DFT results

According to r²SCAN, an In atom (bonded to 4 O; to 5 O without the defect; 2.62 Å from the defect) at an O vacancy holding one H (charge -1; as H on metal; the missing O was bonded to 3 In; nearest metals In at 2.0 Å, In at 2.6 Å, In at 2.9 Å, Zn at 3.1 Å and In at 3.6 Å) in low-density amorphous InGaZnO₄ (4.75 g/cm³) (remark: not checked against measurements; a learned potential made the glass; metals trap two of the electrons, and in HSE06 such forms are almost never as stable as charge +1; without the cell's charged background, about 0.2 eV higher per unit of positive charge; with the core hole its sign may differ) has an initial-state indium 1s core-electron binding energy minus its mean value in the film without defects of 0.65 eV and an In 1s binding energy shift without final-state effects, relative to the same atom in the absence of the defect of 0.62 eV.